DFT results

Calculations on ReFeIr2 (#123) with r²SCAN yield a formation enthalpy of -0.18 eV per atom.
Calculations on Ag2HgGeSe2S2 (#5) with r²SCAN yield a formation enthalpy of -0.27 eV per atom.
With r2SCAN+rVV10, we obtain for zincblende CdTe a formation enthalpy of -0.52 eV per atom. As measured, it has a formation enthalpy of -100.7 kJ/mol (298.15 K, calorimetry).
Calculations on NbVO5 (#85) (without spin polarization) with r2SCAN+rVV10 yield a formation enthalpy of -2.63 eV per atom.
Calculations on InSn2Se2Br (P21/m) with r2SCAN+rVV10 yield a formation enthalpy of -0.55 eV per atom.
Calculations on BeAuF7 (P3) with r2SCAN+rVV10 yield a formation enthalpy of -1.72 eV per atom.
Calculations on melilite-type Ca2ZnSi2O7 with r²SCAN yield a formation enthalpy of -3.00 eV per atom.
With HSE06, we obtain for La5Al3Ti3O18 (#12) a formation enthalpy of -3.42 eV per atom.
With r2SCAN+rVV10, we obtain for HfCdB (#164) a formation enthalpy of -0.57 eV per atom.
Calculations on V3O (#11) with r²SCAN yield a formation enthalpy of -1.05 eV per atom.
With HSE06, we obtain for Li6Zn4Si3O13 (#173) a formation enthalpy of -2.31 eV per atom.
Calculations on Ta5Fe8Al3Sb2 (#160) (without spin polarization) with r²SCAN yield a formation enthalpy of -0.21 eV per atom.